Simulation summary

At the r²SCAN level, Cu2CeLa3O8 (space group No. 38) (remark: doubtful: it includes the strain energy of another functional's geometry) shows a formation energy of -3.00 eV per atom. According to HSE, Ba2SiTe4 (space group No. 40) (remark: doubtful: it includes the strain energy of another functional's geometry) has a formation energy of -1.24 eV per atom. According to HSE, Zn2MgHgTe4 (space group No. 6) has a formation energy of -0.62 eV per atom. At the PET-OMat-S (machine-learned potential) level, NiPdCo4 (space group No. 38) shows a formation energy of 0.04 eV per atom. At the PET-OMat-S (machine-learned potential) level, Ga5PAs3Sb (space group R3m) shows a formation energy of -0.28 eV per atom. According to GGA-PBEsol, ordered Zr1.5Ti0.5Ge (space group No. 42) has a formation energy of -0.73 eV per atom. At the r²SCAN+SOC level, AuCu5Pt4Ba2 (space group No. 65) shows a formation energy of -0.33 eV per atom. At the r²SCAN+D3(BJ) level, Pt4TiSe5Te5 (space group No. 156) (remark: doubtful: it includes the strain energy of another functional's geometry) shows a formation energy of -0.51 eV per atom.